Simulation summary

triclinic ZrSnPt₂Se₈ (P1, no. 1) (-1% biaxial strain in the (001) plane) was studied in r²SCAN+rVV10, where its maximum distance from Zr to its first-shell neighbors equals 2.813 Å and its ε⊥ (normal to the (001) plane) equals 0.486 %.

triclinic Sc₂HfZr₂Co₂ (P1, no. 1) (+1% uniaxial strain along [100]) was studied in DFT-r2SCAN, where its maximum distance from Zr to its first-shell neighbors equals 2.786 Å and its mean transverse normal strain equals -0.327 %.

triclinic ZrS₂I₂ (P-1, no. 2) (+1.5% biaxial strain in the (001) plane) was studied in HSE06+D3, where its maximum distance from Zr to its first-shell neighbors equals 3.394 Å and its ε⊥ (normal to the (001) plane) equals -0.750 %.

Zr2NiS4 (Cm) (-3% uniaxial strain along [010]) was studied in DFT-r2SCAN, where its maximum distance from Zr to its first-shell neighbors equals 2.984 Å and its mean transverse normal strain equals 0.725 %.

Within DFT-r2SCAN, orthorhombic Hf₅ZrSn₂Ge (Amm2, no. 38) (-2.4% uniaxial strain along [010]) is found to have a maximum distance from Zr to its first-shell neighbors of 3.394 Å and a mean transverse normal strain of 0.779 %.

Within r²SCAN+D3(BJ), monoclinic Zr₂TiPtSe₈ (P2/m, no. 10) (at 1 GPa) is found to have a maximum distance from Zr to its first-shell neighbors of 2.686 Å and a ΔV/V0 of -2.856 %.

orthorhombic Zr₆FeCd₅ (Immm, no. 71) was studied in DFT-r2SCAN, where its maximum distance from Zr to its first-shell neighbors equals 3.249 Å.

Within r²SCAN+rVV10, monoclinic Zr₂WTiTe₈ (C2/m, no. 12) (-3% biaxial strain in the (100) plane) is found to have a maximum distance from Zr to its first-shell neighbors of 2.873 Å and an ε⊥ (normal to the (100) plane) of 2.362 %.

Within DFT-r2SCAN, orthorhombic Zr₄Ti₂BSb₂ (Amm2, no. 38) (+1% biaxial strain in the (100) plane) is found to have a maximum distance from Zr to its first-shell neighbors of 3.109 Å and an ε⊥ (normal to the (100) plane) of -0.942 %.

Zr3Ti3N (P1) (at 1.5 GPa) was studied in DFT-r2SCAN, where its maximum distance from Zr to its first-shell neighbors equals 2.252 Å and its ΔV/V0 equals -1.212 %.

Within DFT-HSE06, Mg2HfZrN4 (P2/m) (+1% biaxial strain in the (001) plane) is found to have a maximum distance from Zr to its first-shell neighbors of 2.218 Å and an ε⊥ (normal to the (001) plane) of -0.328 %.

orthorhombic Ba₂HfZrF₁₂ (C222, no. 21) (+0.5% biaxial strain in the (100) plane) was studied in DFT-HSE06, where its maximum distance from Zr to its first-shell neighbors equals 2.233 Å and its ε⊥ (normal to the (100) plane) equals -0.222 %.

Within r²SCAN+rVV10, monoclinic ZrTa₂SnSe₈ (P2/m, no. 10) (+1% uniaxial strain along [010]) is found to have a maximum distance from Zr to its first-shell neighbors of 2.687 Å and a mean transverse normal strain of -0.213 %.

Within DFT-r2SCAN, ZrNiGe (Pnma) (+2% uniaxial strain along [010]) is found to have a maximum distance from Zr to its first-shell neighbors of 3.450 Å and a mean transverse normal strain of -0.646 %.

Within DFT-r2SCAN, triclinic ZrTi₃B₂ (P-1, no. 2) (+0.75% biaxial strain in the (100) plane) is found to have a maximum distance from Zr to its first-shell neighbors of 2.554 Å and an ε⊥ (normal to the (100) plane) of -0.319 %.

Within DFT-HSE06, PbZrO3 (Amm2) (+1.5% uniaxial strain along [001]) is found to have a maximum distance from Zr to its first-shell neighbors of 2.244 Å and a mean transverse normal strain of -0.342 %.